Simulation summary

At the PBEsol+DMFT level, anti-CdI2-type Ti2O (P-3m1) (+2.25% shear strain between [0001] and [1-100]) shows a largest long-lived d-shell local moment in the paramagnetic state of 0.063 Bohr magnetons, a largest instantaneous d-shell magnetic moment of 1.575 Bohr magnetons and a quasiparticle mass renormalisation of 1.224. According to PBEsol+DMFT, FeSb$_{2}$O$_{6}$ (P4$_{2}$/mnm, tetragonal) has a largest long-lived d-shell local moment in the paramagnetic state of 3.833 Bohr magnetons and a largest instantaneous d-shell magnetic moment of 3.861 Bohr magnetons. According to PBEsol+DMFT, NbMoSi (Pnma, orthorhombic) (at a pressure of 15 GPa) has a largest long-lived d-shell local moment in the paramagnetic state of 0.093 Bohr magnetons, a largest instantaneous d-shell magnetic moment of 1.716 Bohr magnetons and a quasiparticle mass renormalisation of 1.105. According to PBEsol+DMFT, Co$_{2}$NiIn$_{2}$ (R3m, rhombohedral) has a largest long-lived d-shell local moment in the paramagnetic state of 1.460 Bohr magnetons, a largest instantaneous d-shell magnetic moment of 1.778 Bohr magnetons and a quasiparticle mass renormalisation of 4.691. According to PBEsol+DMFT, HfTi2Se6 (C2/m) has a largest long-lived d-shell local moment in the paramagnetic state of 0.000 Bohr magnetons, a largest instantaneous d-shell magnetic moment of 1.473 Bohr magnetons and a quasiparticle mass renormalisation of 1.113. At the PBEsol+DMFT level, VNi$_{7}$ (I4/mmm, tetragonal) shows a largest long-lived d-shell local moment in the paramagnetic state of 0.252 Bohr magnetons, a largest instantaneous d-shell magnetic moment of 1.882 Bohr magnetons and a quasiparticle mass renormalisation of 1.807. At the PBEsol+DMFT level, Fe$_{5}$Co$_{6}$Ga (Cmmm, orthorhombic) shows a largest long-lived d-shell local moment in the paramagnetic state of 2.434 Bohr magnetons and a largest instantaneous d-shell magnetic moment of 2.685 Bohr magnetons. At the PBEsol+DMFT level, ScV$_{2}$ (P6/mmm, hexagonal) shows a largest long-lived d-shell local moment in the paramagnetic state of 0.303 Bohr magnetons, a largest instantaneous d-shell magnetic moment of 1.964 Bohr magnetons and a quasiparticle mass renormalisation of 1.313. At the PBEsol+DMFT level, AgNiRhCl$_{6}$ (P$\bar{3}$1m, trigonal) shows a largest long-lived d-shell local moment in the paramagnetic state of 1.872 Bohr magnetons and a largest instantaneous d-shell magnetic moment of 1.907 Bohr magnetons. According to PBEsol+DMFT, V2Sn3SSe9 (P3m1) (on the lattice of Ta2Sn3SSe9) has a largest long-lived d-shell local moment in the paramagnetic state of 1.106 Bohr magnetons, a largest instantaneous d-shell magnetic moment of 2.021 Bohr magnetons and a quasiparticle mass renormalisation of 2.041. At the PBEsol+DMFT level, VCu$_{3}$ (P6$_{3}$/mmc, hexagonal) (in the VPd$_{3}$ lattice) shows a largest long-lived d-shell local moment in the paramagnetic state of 3.108 Bohr magnetons and a largest instantaneous d-shell magnetic moment of 3.346 Bohr magnetons. According to PBEsol+DMFT, HgMn$_{3}$S$_{2}$Te$_{2}$ (R3m, rhombohedral) has a largest long-lived d-shell local moment in the paramagnetic state of 4.487 Bohr magnetons and a largest instantaneous d-shell magnetic moment of 4.533 Bohr magnetons. At the PBEsol+DMFT level, LaY$_{2}$Co$_{2}$B$_{2}$O$_{3}$ (I4/mmm, tetragonal) shows a largest long-lived d-shell local moment in the paramagnetic state of 0.043 Bohr magnetons, a largest instantaneous d-shell magnetic moment of 1.343 Bohr magnetons and a quasiparticle mass renormalisation of 1.102. At the PBEsol+DMFT level, RePdO$_{4}$ (P2$_{1}$/c, monoclinic) shows a largest long-lived d-shell local moment in the paramagnetic state of 0.119 Bohr magnetons, a largest instantaneous d-shell magnetic moment of 0.914 Bohr magnetons and a quasiparticle mass renormalisation of 1.086. According to PBEsol+DMFT, Zr$_{3}$NbN (Pm$\bar{3}$m, cubic) has a largest long-lived d-shell local moment in the paramagnetic state of 0.140 Bohr magnetons, a largest instantaneous d-shell magnetic moment of 1.797 Bohr magnetons and a quasiparticle mass renormalisation of 1.064. According to PBEsol+DMFT, VOCl$_{2}$ (C2/m, monoclinic) (in the NbOCl$_{2}$ lattice) has a largest long-lived d-shell local moment in the paramagnetic state of 1.046 Bohr magnetons, a largest instantaneous d-shell magnetic moment of 1.669 Bohr magnetons and a quasiparticle mass renormalisation of 4.321. At the PBEsol+DMFT level, Fe$_{5}$CoGa$_{2}$ (Pbam, orthorhombic) shows a largest long-lived d-shell local moment in the paramagnetic state of 1.762 Bohr magnetons and a largest instantaneous d-shell magnetic moment of 2.305 Bohr magnetons. According to PBEsol+DMFT, VCrMnGe (F$\bar{4}$3m, cubic) (uniaxially strained by -3.6% along [110]) has a largest long-lived d-shell local moment in the paramagnetic state of 0.679 Bohr magnetons, a largest instantaneous d-shell magnetic moment of 2.058 Bohr magnetons and a quasiparticle mass renormalisation of 1.673. According to PBEsol+DMFT, Y$_{2}$Ti$_{2}$Rh$_{3}$ (R$\bar{3}$m, rhombohedral) has a largest long-lived d-shell local moment in the paramagnetic state of 0.075 Bohr magnetons, a largest instantaneous d-shell magnetic moment of 1.561 Bohr magnetons and a quasiparticle mass renormalisation of 1.073. According to PBEsol+DMFT, PdCo$_{2}$Pt$_{5}$Ni$_{2}$ (P2/m, monoclinic) has a largest long-lived d-shell local moment in the paramagnetic state of 1.433 Bohr magnetons, a largest instantaneous d-shell magnetic moment of 1.863 Bohr magnetons and a quasiparticle mass renormalisation of 2.448. At the PBEsol+DMFT level, Fe$_{3}$Co$_{2}$Sn$_{3}$ (R3m, rhombohedral) (at a pressure of 3 GPa) shows a largest long-lived d-shell local moment in the paramagnetic state of 2.504 Bohr magnetons and a largest instantaneous d-shell magnetic moment of 2.703 Bohr magnetons. At the PBEsol+DMFT level, Ti5C2N3 (Immm) (+3% biaxial strain in the (001) plane, other dimensions held) shows a largest long-lived d-shell local moment in the paramagnetic state of 0.123 Bohr magnetons, a largest instantaneous d-shell magnetic moment of 1.468 Bohr magnetons and a quasiparticle mass renormalisation of 1.162. At the PBEsol+DMFT level, WMn2B4 (Immm) shows a largest long-lived d-shell local moment in the paramagnetic state of 1.303 Bohr magnetons and a largest instantaneous d-shell magnetic moment of 2.230 Bohr magnetons. At the PBEsol+DMFT level, Mn$_{6}$ZnGe (P$\bar{6}$m2, hexagonal) shows a largest long-lived d-shell local moment in the paramagnetic state of 3.347 Bohr magnetons and a largest instantaneous d-shell magnetic moment of 3.544 Bohr magnetons. According to PBEsol+DMFT, Co$_{3}$PtAl$_{4}$ (Im$\bar{3}$m, cubic) has a largest long-lived d-shell local moment in the paramagnetic state of 0.351 Bohr magnetons, a largest instantaneous d-shell magnetic moment of 1.354 Bohr magnetons and a quasiparticle mass renormalisation of 1.671. According to PBEsol+DMFT, Co4Pt5Cd (P4/mmm) has a largest long-lived d-shell local moment in the paramagnetic state of 1.390 Bohr magnetons, a largest instantaneous d-shell magnetic moment of 1.842 Bohr magnetons and a quasiparticle mass renormalisation of 3.029. At the PBEsol+DMFT level, YFe2NiGa4 (R-3m) shows a largest long-lived d-shell local moment in the paramagnetic state of 1.194 Bohr magnetons, a largest instantaneous d-shell magnetic moment of 2.047 Bohr magnetons and a quasiparticle mass renormalisation of 2.180. At the PBEsol+DMFT level, C$_{10}$H$_{10}$Br$_{2}$N$_{2}$Pd (C2/m, monoclinic) (-3% biaxial strain parallel to (100)) shows a largest long-lived d-shell local moment in the paramagnetic state of 0.003 Bohr magnetons and a largest instantaneous d-shell magnetic moment of 0.819 Bohr magnetons. At the PBEsol+DMFT level, C$_{12}$H$_{20}$CoN$_{2}$O$_{12}$ (C2/m, monoclinic) (at a pressure of 1.5 GPa) shows a largest long-lived d-shell local moment in the paramagnetic state of 2.866 Bohr magnetons and a largest instantaneous d-shell magnetic moment of 2.889 Bohr magnetons. According to PBEsol+DMFT, Ti$_{2}$Nb$_{2}$CrN$_{5}$ (R$\bar{3}$m, rhombohedral) (R$\bar{3}$m site ordering, fraction of unlike pairs = 14%) has a largest long-lived d-shell local moment in the paramagnetic state of 1.897 Bohr magnetons and a largest instantaneous d-shell magnetic moment of 2.449 Bohr magnetons. At the PBEsol+DMFT level, RbMoTeO6 (P312) shows a largest long-lived d-shell local moment in the paramagnetic state of 0.394 Bohr magnetons, a largest instantaneous d-shell magnetic moment of 1.597 Bohr magnetons and a quasiparticle mass renormalisation of 1.673. According to PBEsol+DMFT, CrCo$_{8}$ (I4/mmm, tetragonal) (uniaxially strained by +1.6% along [100]) has a largest long-lived d-shell local moment in the paramagnetic state of 0.495 Bohr magnetons, a largest instantaneous d-shell magnetic moment of 2.119 Bohr magnetons and a quasiparticle mass renormalisation of 1.846.